First-principles data

According to r²SCAN, GaAlNP (11-20) (P3m1, #156) (5.3 Å thick film) has a CBM depth below vacuum of 4.22 eV.

According to r²SCAN, Pt_Se (q = 0) in a sheet of PtSe2 (supercell size: 36 atoms, chemical potential limit: Pt-rich) (remark: doubtful: it includes the strain energy of another functional's geometry) has a formation enthalpy of 1.35 eV.

According to BLYP+D3, Ge_As (site 1 of 2) in Na2LiGaAs2 (Cmce, #64) (1 in every 8 substituted) (remark: doubtful: it includes the strain energy of another functional's geometry) has an energy of substitution of 1.64 eV.

At the MACE-MPA-0 (machine-learned potential) level, TaNbN2 (Pmm2, #25) shows a polycrystalline shear modulus in the Voigt-Reuss-Hill approximation of 174.5 GPa and a VRH Young's modulus of 458.5 GPa.

At the HSE06 level, CdMnS2 (11-20) (R3m, #160) (6.1 Å thick film) (remark: not the ground state) shows a maximum atom-resolved spin moment of 4.473 Bohr magnetons.

According to PBEsol, the (110) surface of InGa (Pm-3m) (15.0 Å film) has a WF of 4.10 eV.

At the r²SCAN level, Li2TaNbO6 (R3, #146) shows a bulk modulus of 125 GPa.

At the EAM (force field) level, Ag3Pd (Pm-3m, #221) shows a V/N of 16.3 Å³ per atom.

According to MACE-MPA-0 (machine-learned potential), Te_In (q = 0) in Ba2YInTe5 (P21, #4) (36-atom supercell, referenced to the pure elements) has a formation enthalpy of 1.63 eV.

At the PBEsol level, Fe3Ni2 (100) (C2/m, #12) (5.7 Å thick film) shows a DOS near E_F (about ±0.2 eV) of 1.109 states/eV per atom, a DOS spin polarization near E_F of -58.55 % and a maximum atom-resolved spin moment of 2.666 Bohr magnetons.

In experiments on HfO2 (phase not stated), the electron affinity is 2.7 eV. At the PBE level, HfO2 (100) (Pca21, #29) (7.9 Å thick film) shows a CBM depth below vacuum of 3.03 eV.

In the lab, Ta5Si3 (I4/mcm) shows a = 9.88, c = 5.06 Å (β, W5Si3 type). According to LDA, alpha-Ta5Si3 (I4/mcm, #140) has a lattice constant a of 6.464 Å and a c-axis length of 11.73 Å.

At the PBEsol level, PtCu2 (001) (I4/mmm, #139) (9.8 Å thick film) shows a surface energy of 1.87 J/m².

According to PBEsol, Bi_Sn in a sheet of TiSnS2Se2 (Bi doping level: 25%) has a DOS near E_F (about ±0.4 eV) of 0.225 states/eV per atom.

According to EAM (force field), TiZr (100) (Pmmn, #59) (9.2 Å thick film) has a surface energy of 1.56 J/m².

At the PBE level, the (010) surface of Ga2Al3Sb5 (Cm) (8.8 Å film) shows an ionization energy of 4.73 eV.

According to r²SCAN, ZrTiSi4 (C2/m) has a minimum interatomic distance of 2.333 Å.

According to PBEsol, a vanadium dopant on a hafnium site (next to 5 S and 1 Se) in a sheet of Hf3S4Se2 (1 in every 9 substituted) has a WF of 5.72 eV.

At the vdW-DF-cx level, a neutral N interstitial in WV6N7 (R-3) (28-atom cell, from the pure elements) (remark: doubtful: it includes the strain energy of another functional's geometry) shows a formation enthalpy of 3.55 eV.

According to PET-OMAD-S+D3(BJ) (machine-learned potential), Pb4HfZr3S12 (Pm, #6) has a bulk modulus of 41 GPa.

According to MACE-MPA-0 (machine-learned potential), Y2HfSiO7 (Cm, #8) has a bulk modulus of 106 GPa.

At the PBE+D3(BJ) level, V_N (q = 0) (next to 3 Ge) in Ge3Si3N8 (P-6, #174) (cell size N_atoms = 28) shows a computed highest occupied to lowest unoccupied eigenvalue gap of 0.000 eV.

At the PBEsol level, CsRbSnCl6 (F-43m) shows an enthalpy of formation of -1.59 eV atom⁻¹.

At the PBEsol level, Mg7CdS4Te2Se2 (Pm, #6) shows an enthalpy of formation of -1.10 eV atom⁻¹.

According to r²SCAN, a neutral Pb vacancy in Ru4Pb4O13 (I-4m2) (42-atom cell) has a DOS near E_F (about ±0.4 eV) of 0.532 states/eV per atom.

At the PET-MAD-S 1.6 (machine-learned potential) level, the (11-20) surface of InGaAlP3 (P3m1) (4.0 Å film) shows a surface energy of 0.66 J/m².

At the r²SCAN level, TaNbAsP (100) (Imm2, #44) (10.1 Å thick film) shows a surface energy of 2.52 J/m².

According to PBE, HfTi5N6 (100) (C2/m, #12) (19.4 Å thick film) has a surface energy of 1.54 J/m².

At the optB88-vdW level, Pt4SSe7 (Pm) shows a DOS near E_F (about ±0.4 eV) of 0.234 states/eV per atom.

According to PBE+D3(BJ), Al2GaB3N3P3 (10-10) (P31m, #157) (9.6 Å thick film) has a CBM depth below vacuum of 3.60 eV.

At the PW91 level, a film, in (10-10) orientation, of AuCuSn2 (ca. 8 Å thick, outermost tin exchanged for indium) shows a DOS near E_F (about ±0.2 eV) of 0.361 states/eV per atom.

In experiments on MoS2 (P63/mmc), the electron affinity is 4 eV. At the LDA level, a two-dimensional (2D) nanosheet of rhombohedral MoS2 (thickness of 3 layers) (remark: doubtful) shows a CBM depth below vacuum of 4.51 eV.